Simulation summary

α-cristobalite SiO2(101) with 4.9 single silanols per nm², reaction O-H* + SiMe3(OMe) + MeNH2 → O-SiMe3* + MeOH + MeNH2 (first ligand exchange), 1.63 nm² cell; ωB97M-V//r2SCAN+rVV10 (remark: not checked against measurements); energy of co-adsorbing both molecules ahead of reaction (negative when bound): -1.61 eV; E_rxn (separated products vs. separated reactants): -0.26 eV; reaction energy ΔE, separated reactants → separated products, at the most favorable site found: -0.49 eV; E(adsorbed products) − E(separated reactants), before desorption: -1.51 eV; total E_des of the two product gases: 1.25 eV